We ran r²SCAN molecular dynamics on the B PKA in boron nitride [F4̄3m] (single 61.6 eV recoil event, 4 N nearest neighbours, 184-atom supercell at 0 K, initial velocity ~3° from [1̄1̄1̄] and 68° from the vector to one of those neighbours, aimed to miss the N atom 4.7 Å ahead by 0.2 Å) and found that its PKA kinetic energy at t = 258.78 fs is 0.10 eV.